Calculated properties

*CH2CHCHCH2O → *CH2CHCCH2O + *H over Ru(10-11) by optB88-vdW//rev-vdW-DF2 (remark: not checked against measurements) → reaction energy (each species adsorbed separately) -0.43 eV
one Ag atom on free-standing graphene with a six-atom hole (one ring) by r2SCAN+rVV10 (remark: not checked against measurements; the atom falls into the opening, which then holds it; leaving the opening costs more) → barrier to pass through the sheet from where it lands 0.00 eV
lone Rh atom on a substrate-free pristine 1T-HfS2 single layer by r2SCAN+rVV10 (remark: not checked against measurements) → barrier to pass through the sheet from where it lands 2.48 eV
one Fe atom on an ideal, vacancy-free GaSe ML membrane (freestanding) by RPBE on r2SCAN+rVV10 geometries (remark: the same calculation in r2SCAN+rVV10 missed its lab check) → binding energy (at its deepest site, against the free atom, positive if bound) 2.50 eV, energy relative to the free atom (at the transition state for passing through) -0.29 eV
low-density non-crystalline InGaZnO4 (mass density 5.53 g/cm³), O atom (bonded to 2 Ga and 1 Zn; 2.94 Å from the defect) at interstitial H (charge -1; as a hydroxyl; nearest metals Zn at 2.4 Å, Zn at 2.4 Å, Ga at 2.5 Å, In at 2.9 Å and Ga at 2.9 Å) by LAK on r2SCAN geometries (remark: such values missed their lab check; a learned potential made the glass; metals trap two of the electrons, and in HSE06 such forms are almost never as stable as charge +1; includes a lasting rearrangement of the glass) → quadrupole coupling C_Q of ¹⁷O 3.78 MHz
c-[C(CHC)CCHCHCH]* + O* → c-[C(CHC)CCCHCH]* + OH* on Ir(111) by RPBE//rev-vdW-DF2 (remark: not checked against measurements) → reaction energy (each species adsorbed separately) 0.28 eV
amorphous La2Si2O7, reaction Si-O + H2O → Si-OH + H-O of one molecule with one Si-O bond, at one 1.6 Å bond picked as typical, with the attacked Si bonded to 4 O, and the leaving O to 1 Si and 2 La at angles of 124° and 134° to the bond by PBE0-D3(BJ) on r2SCAN+rVV10 geometries (remark: a learned potential made the glass) → calculated gap of the cell at Γ (before the molecule comes) 6.96 eV, calculated gap of the cell at Γ (with the molecule beside it, before it reacts) 6.92 eV, calculated gap of the cell at Γ (in the product) 6.94 eV
gas-phase ion-pair formation e⁻ + TaCl4(dmae) → TaCl3(dmae)⁺ + Cl⁻ + e⁻, dmae: 2-dimethylaminoethoxo by B2GP-PLYP-D3(BJ)//ωB97X-D3(BJ) (remark: not checked against measurements) → thermochemical threshold energy at 0 K 6.44 eV